When the MoTe$_{2}$/WTeSe vdW heterojunction is calculated with r²SCAN+rVV10 with HSE06 band edges, the electron barrier from the lower sheet into the upper is 0.153 eV. When I41/amd MoB(001) on F-43m SiGe(110), fit 2 is calculated with r²SCAN+rVV10, the shortest distance across is 2.08 Å and the interface dipole is -0.0988 eV. When cubic K$_{2}$SiF$_{6}$(110) grown on cubic TiPtSn(110) is calculated with r²SCAN+rVV10 with HSE06 band edges, the valence offset (film less substrate) is -6.80 eV and the conduction offset (film less substrate) is 2.20 eV. When P21/m V2O5(001) on Pnma MoO3(100) is calculated with r²SCAN+rVV10 with HSE06 band edges, the valence offset (film less substrate) is -0.292 eV and the conduction offset (film less substrate) is -0.662 eV. When cubic InAs(110) grown on orthorhombic CaTiO$_{3}$(100) is calculated with r²SCAN+rVV10, the work of separation is 0.305 J/m², the shortest distance across is 1.85 Å and the interface dipole is 0.219 eV. When the interface of In$_{0.5625}$Al$_{0.4375}$As$_{0.3125}$Sb$_{0.6875}$ with Al$_{0.3125}$Ga$_{0.6875}$Sb (substrate: InAs(001)) is calculated with HSE06 + SOC, the electron barrier from the first layer into the second is 0.337 eV, the hole barrier from the first layer into the second is -0.125 eV, the calculated first layer's gap is 0.784 eV and the calculated second layer's gap is 0.996 eV. When SrAs$_{2}$O$_{6}$ [P$\bar{3}$1m] is calculated with r²SCAN+rVV10, the formation energy is -2.00 eV/atom. When cubic SiGe(110) grown on cubic InSb(110) is calculated with r²SCAN+rVV10 with HSE06 band edges, the valence offset (film less substrate) is 0.428 eV and the conduction offset (film less substrate) is 1.35 eV. When Pm-3m Rb3AuO(110) on F-43m GaAs(110) is calculated with r²SCAN+rVV10 with HSE06 band edges, the valence offset (film less substrate) is 0.627 eV and the conduction offset (film less substrate) is 0.294 eV. When the MoSi$_{2}$N$_{4}$/HfS$_{2}$ vdW heterojunction is calculated with r²SCAN+rVV10 with HSE06 band edges, the electron barrier from the lower sheet into the upper is 1.33 eV. We ran r2SCAN meta-GGA on a V$_{3}$Ni gate electrode on a-Al$_{2}$O$_{3}$ (remark: a learned potential made the glass) and found that its work function of the parted electrode is 3.98 eV and its unrelaxed work of separation is 2.65 J/m². When Pm-3m MgAg(110) on Pnma LaLuO3(100) is calculated with r²SCAN+rVV10, the shortest distance across is 2.03 Å and the interface dipole is 1.80 eV. We ran r2SCAN meta-GGA on Ti3ZnN [Cmcm] and found that its shear modulus is 106 GPa and its Young's modulus is 262 GPa. When the (2$\bar{1}$$\bar{1}$3) surface of FeMn$_{3}$Si$_{4}$ [R3] is calculated with r2SCAN meta-GGA, the surface energy is 2.02 J/m2. We ran r²SCAN+rVV10 on tetragonal Hf$_{3}$Te$_{2}$(001) grown on tetragonal Ga$_{2}$AsP(001) [zincblende (100)] (remark: this method failed a lab check: work of separation) and found that its work of separation is 0.326 J/m². We ran r²SCAN+rVV10 on R-3m RbSmO2(10-14) on C2/m As2Te3(001), fit 2 and found that its work of separation is 0.536 J/m², its shortest distance across is 1.77 Å and its interface dipole is -1.74 eV. When P-4m2 AlGaAs2(100) [zincblende (110)] on P-3m1 CaMg2As2(10-11) is calculated with r²SCAN+rVV10 with HSE06 band edges, the valence offset (film less substrate) is -0.254 eV and the conduction offset (film less substrate) is -0.346 eV. We ran r²SCAN+rVV10 on orthorhombic Ti$_{9}$Se$_{2}$(010) grown on hexagonal VP(10$\bar{1}$0) and found that its work of separation is 2.46 J/m², its shortest distance across is 2.36 Å and its contact potential is -0.851 eV. We ran r²SCAN+rVV10 with HSE06 band edges on the YOBr/WSi$_{2}$N$_{4}$ vdW heterojunction (remark: this method failed a lab check: barrier for holes) and found that its hole barrier from the lower sheet into the upper is 2.38 eV. When cubic Lu$_{2}$Ti$_{2}$O$_{7}$(100) contacted by β-W(100) is calculated with r²SCAN+rVV10 with HSE06 band edges (remark: this method failed a lab check: a barrier's change between two metals on one substrate), the electron barrier is 0.427 eV and the hole barrier is 3.84 eV. When monoclinic Y$_{2}$SiO$_{5}$(11$\bar{1}$) contacted by hexagonal Ho(0001), coincidence cell 2 is calculated with r²SCAN+rVV10 with HSE06 band edges (remark: this method failed a lab check: a barrier's change between two metals on one substrate; 4f levels left out), the electron barrier is 1.47 eV and the hole barrier is 5.09 eV. We ran r²SCAN+rVV10 with HSE06 band edges on P63mc BeO(10-10) on R-3 CrI3(0001) and found that its valence offset (film less substrate) is -2.49 eV and its conduction offset (film less substrate) is 5.63 eV. We ran r²SCAN+rVV10 with HSE06 band edges on half-Heusler LiAlGe(110) grown on tetragonal MgF$_{2}$(110) and found that its valence offset (film less substrate) is 7.34 eV and its conduction offset (film less substrate) is -1.97 eV. When h-YInO$_{3}$(10$\bar{1}$0) grown on cubic InAs(100) is calculated with r²SCAN+rVV10, the work of separation is 1.23 J/m², the shortest distance across is 2.12 Å and the interface dipole is -1.04 eV. We ran r²SCAN+rVV10 with HSE06 band edges on Pnnm FeP2(101) on F-43m InP(100) and found that its valence offset (film less substrate) is -0.0327 eV and its conduction offset (film less substrate) is 0.200 eV. We ran r²SCAN+rVV10 on cubic TiN(100) grown on cubic BP(100) and found that its shortest distance across is 1.46 Å and its interface dipole is -1.84 eV. When P4/nmm SnO(001) on P-3m1 BaMg2P2(0001) is calculated with r²SCAN+rVV10, the work of separation is 0.438 J/m², the shortest distance across is 2.98 Å and the interface dipole is -0.0856 eV. We ran HSE06 hybrid DFT on BaS$_{3}$ [P$\bar{4}$2$_{1}$m] and found that its complexity factor of the holes in HSE06 is 0.9, its hole mass in HSE06, in the lightest direction is 1.44 mₑ, its hole mass in HSE06, in the heaviest direction is 1.86 mₑ, its least vertical distance from the holes' band to the next, near its edge, in HSE06 is 0.04 eV, its assured complexity factor of the holes in HSE06 is 0.9 and its assured density-of-states mass of the holes in HSE06 is 1.62 mₑ. We ran r2SCAN meta-GGA on an IrZr gate electrode on a-ZrO$_{2}$ (remark: a learned potential made the glass) and found that its work function of the parted electrode is 3.52 eV and its unrelaxed work of separation is 3.72 J/m². We ran r²SCAN+rVV10 with HSE06 band edges on PbFCl-type CaHBr(001) contacted by tetragonal MoO$_{2}$(100) (remark: this method failed a lab check: a barrier's change between two metals on one substrate) and found that its electron barrier is 3.99 eV and its hole barrier is 1.17 eV. When Pmmn Ag3Sn(100) on Pm-3m NdCd(110) is calculated with r²SCAN+rVV10, the work of separation is 1.99 J/m², the shortest distance across is 2.87 Å and the contact potential is 0.997 eV. When Rh on Ge(001) is calculated with r²SCAN with HSE06 band edges, the electron barrier is 0.656 eV and the hole barrier is -0.00333 eV. In the lab, Rh on Ge shows a Schottky barrier for electrons of 0.4 eV (300 K, n-type; average where reported values spread).